First-principles data

With HSE06+D3, we obtain for alpha-KrF2 (I4/mmm) (at 0.5 GPa) a calculated VBM–CBM gap of 5.36 eV.